Simulation summary

amorphous In-Ga-Zn-O (In:Ga:Zn = 10:1:1), defect-free by r2SCAN ΔSCF (remark: such values missed their lab check; a learned potential made the glass) → change in the mean binding-energy difference O 1s less In 3d (relative to crystalline In2O3, highest of 7 quenched samples) -0.01 eV, scatter (1σ) of the change in the mean binding-energy difference O 1s less In 3d (over 7 quenched samples) 0.06 eV, change in the mean binding-energy difference O 1s less Zn 2p (relative to crystalline ZnO, mean over 7 quenched samples) -0.55 eV, change in the mean binding-energy difference O 1s less Zn 2p (relative to crystalline ZnO, lowest of 7 quenched samples) -0.68 eV, change in the mean binding-energy difference O 1s less Zn 2p (relative to crystalline ZnO, highest of 7 quenched samples) -0.34 eV, scatter (1σ) of the change in the mean binding-energy difference O 1s less Zn 2p (over 7 quenched samples) 0.11 eV
amorphous In-Zn oxide (In:Zn = 1:3), defect-free by HSE06 ΔSCF on r2SCAN geometries (remark: such values missed their lab check; a learned potential made the glass) → change in the mean binding-energy difference O 1s less In 3d (relative to crystalline In2O3, mean over 7 quenched samples) -0.04 eV, change in the mean binding-energy difference O 1s less In 3d (relative to crystalline In2O3, lowest of 7 quenched samples) -0.14 eV, change in the mean binding-energy difference O 1s less In 3d (relative to crystalline In2O3, highest of 7 quenched samples) 0.01 eV, scatter (1σ) of the change in the mean binding-energy difference O 1s less In 3d (over 7 quenched samples) 0.05 eV, change in the mean binding-energy difference O 1s less Zn 2p (relative to crystalline ZnO, mean over 7 quenched samples) -0.45 eV, change in the mean binding-energy difference O 1s less Zn 2p (relative to crystalline ZnO, lowest of 7 quenched samples) -0.55 eV